Simulation summary

Within hybrid DFT (HSE06), a substitutional Y impurity at the Hf site (Y$_{\mathrm{Hf}}$) in t-HfO$_{2}$ (remark: not checked against measurements) is found to have a highest stable charge of 1 e and a lowest stable charge of -1 e.